We ran r2SCAN+rVV10 on the reaction Si-O + H2 → Si-H + H-O of one molecule with one Si-O bond in non-crystalline SiO2 of normal mass density from a bond-switching simulation (at one 1.6 Å bond picked as typical, with the attacked Si bonded to 4 O, and the leaving O to 2 Si at an angle of 147° to the bond) (remark: barely checked against measurements; the glass is a bond-switching model; probably about 0.2 eV too low, to judge by coupled cluster on molecules) and found that its saddle-point energy (isolated molecule + pristine glass taken as zero) is 2.88 eV and its activation energy relative to the molecule's lowest-energy state next to the bond is 2.99 eV.